DFT results

## Pt3S2Se2Te2 (P3m1), N_Se (site 1 of 2), substituted fraction x = 1/8
rev-vdW-DF2 results
DOS near EF (about ±0.4 eV): 0.324 states/eV per atom

## NbO2I (Pnma), 2D sheet, 1 layer thick
r2SCAN+D3(BJ) results
cleavage energy: 0.26 J m-2

## lanthanum scandium carbide (LaScC) (Pmmn)
r²SCAN results
DOS near EF (about ±0.4 eV): 0.815 states/eV per atom

## Mo-Pt-Ag compound Mo9Pt2Ag (P2/m)
EV93 results
DOS near EF (about ±0.4 eV): 0.803 states/eV per atom

## silver copper aluminum sulfide (AgCuAl2S4) (I-42m)
HSE results
calculated direct band gap: 2.583 eV
hole effective mass (harmonic mean over directions): 0.629 mₑ

## copper rhodium tin selenide (CuRhSnSe4) (Imma), Cd_Rh, substituted fraction x = 1/4
TPSSh results
calculated largest Eg near the Fermi energy: 0.476 eV
calculated HOMO-LUMO gap: 0.000 eV

## Zr-Nb-Fe compound Zr2Nb3Fe (R-3m), Co_Fe, substituted fraction x = 1/4
r2SCAN+rVV10 results
energy of substitution: -0.36 eV

## BaMn2PAs (I4mm), (100) surface, 5.7 Å film
GGA-PBEsol results
surface energy: 1.39 J m-2

## RhPt2Ga2 (P-3m1), (10-11) surface, 8.8 Å film
r2SCAN+SOC results
DOS near EF (about ±0.2 eV): 0.471 states/eV per atom

## barium cadmium phosphide (Ba2CdP2) (Cmc21), (100)-oriented surface, film 4.4 angstroms in thickness
r²SCAN results
IP: 2.48 eV

## ordered W0.25Mo0.75Se2 (Imm2), neutral Mo_i, 24-atom cell, μi = μi(pure element)
MACE-MPA-0 (machine-learned potential) results
remark: doubtful: it includes the strain energy of another functional's geometry
E_f: 2.35 eV

## scandium telluride (ScTe) (P63/mmc)
GGA-PBEsol results
DOS near EF (about ±0.4 eV): 0.618 states/eV per atom

## Li2AgAsSe2S2 (Fmm2)
r²SCAN results
remark: doubtful
me*: 0.56 mₑ

## L12 TaRh3, vanadium-on-Rh substitution, substituted fraction x = 1/24
GGA-PBEsol results
DOS near EF (about ±0.4 eV): 0.621 states/eV per atom
spin polarization near EF: 1.18 %
M_tot per cell: 0.928 μ_B
maximum spin magnetic moment on a single atom: 0.737 μ_B

## Sr2ZnGeN(010) surface (P21/m), film 7.5 angstroms in thickness
r2SCAN+D3(BJ)-ATM results
workfunction: 2.92 eV

## Pt-Ni-Al compound Pt6Ni2Al (C2/m)
EAM (force field) results
average volume per atom: 14.0 A^3/atom

## yttrium indium oxide (Y3InO) (P63/mmc)
GGA-PBEsol results
DOS near EF (about ±0.4 eV): 0.825 states/eV per atom
Hill shear modulus: 48.49 GPa
E_Hill: 119.8 GPa
elastic stiffness coefficient c11: 142.8 GPa
elastic stiffness coefficient c12: 42.88 GPa
elastic stiffness coefficient c13: 39.08 GPa

## Ca-Mg-Pt-Al compound CaMgPt2Al2 (P-3m1), In_Al, substituted fraction x = 1/12
PET-OMAD-S (machine-learned potential) results
energy of substitution: 0.45 eV

## antifluorite Mg2Ge, Ga_Mg, substituted fraction x = 1/32
DFT-LDA results
remark: doubtful
M_tot per cell: 0.001 μ_B
maximum spin magnetic moment on a single atom: 0.000 μ_B

## Hf-Zn compound Hf2Zn3 (Cmcm), (001)-oriented surface, film 8.4 angstroms in thickness
r²SCAN results
workfunction: 4.37 eV

## potassium bismuth telluride (KBiTe2) (R-3m), (11-20)-oriented surface, film 4.5 angstroms in thickness
TM results
E_vac − E_CBM: 2.76 eV

## aluminum niobium oxide (AlNbO4) (P2/c), (001)-oriented surface, film 7.3 angstroms in thickness
r²SCAN results
E_vac − E_CBM: 3.80 eV

## Ag-Al compound Ag4Al3 (I4mm), Pb_Al (site 1 of 3), substituted fraction x = 1/15
HSE results
remark: doubtful
energy of substitution: 0.86 eV

## Sn4GeC3 (Cm)
PET-OMAD-S (machine-learned potential) results
θD^el: 266.7 K